DFT results

r²SCAN run on Y2RhIrAl (Imm2) finished: average interband ε₂ between 800 and 2500 nm = 33
r²SCAN run on Sc-Mn-Ru compound Sc₂Mn₃Ru (C2/m) finished: C46 = 11.9 GPa
r²SCAN run on manganese gallium sulfide Mn₅GaS₈ (F-43m) finished: interband contribution to ε_2 at 3 eV = 7.8, interband contribution to ε_2 at 5 eV = 7.3
HSE06 run on BaGdCuSeS₂ (Cmcm) finished: calculated E_gap = 2.0 eV
r²SCAN run on Ca-Pd-Al compound Ca₂PdAl₁₂ (P4/nbm) finished: V_zz at the Ca nucleus = 0.99 ×10²¹ V/m², Ca-site field-gradient asymmetry parameter = 0.54, abs(C_Q) for Ca = 0.975 MHz, highest nuclear quadrupole resonance frequency of calcium = 0.203 MHz, V_zz at the Pd nucleus = 0.49 ×10²¹ V/m², Pd-site field-gradient asymmetry parameter = 0.00
r²SCAN run on La-Ni-Ir compound LaNi₂Ir (R3m) finished: density of states at the Fermi level = 0.65 per eV per atom
r²SCAN + spin-orbit coupling run on strontium manganese arsenide Sr₂MnAs₂ (Cmc2₁) finished: magnetic anisotropy energy density = 0.048 MJ/m³, magnetocrystalline anisotropy energy = 0.041 meV per magnetic atom
r²SCAN run on radium mercury fluoride RaHgF₄ (C2/c) finished: volume = 19 A^3/atom
r²SCAN+rVV10 run on yttrium tin bismuth selenide Y₄SnBiSe₂ (P2/m) (remark: metallic, and in good metals electrons carry most of the heat) finished: K/G = 1.62, compressional wave velocity = 4.38 km s⁻¹, v_t = 2.55 km s⁻¹, mean acoustic wave velocity = 2.83 km s⁻¹, characteristic Debye temperature Θ = 280 K, theoretical minimum κ_L = 0.58 W/(m K)
r²SCAN run on ordered Rb₀.₅K₀.₅NO₃ (C2/c) finished: [101] hole mass = 4.8 m_0, hole effective mass along b = 5.3 m_0, effective hole mass 13° away from the [10−1] direction = 30 m_0
r²SCAN+rVV10 run on PrSI (R-3m) finished: electron DOS effective mass = 3.6 m_0, conduction band effective density of states N_c at room temperature = 1.7e+20 per cm³, energy of the next conduction band above the lowest one = 0.65 eV, effective mass of holes = 0.94 m_0, valence-band density-of-states effective mass = 0.92 m_0, N_v at room temperature = 2.2e+19 per cm³
r²SCAN+U run on Sr2HoMoO6 (P21/c) (remark: 4f levels left out) finished: calculated lowest direct bandgap = 1.14 eV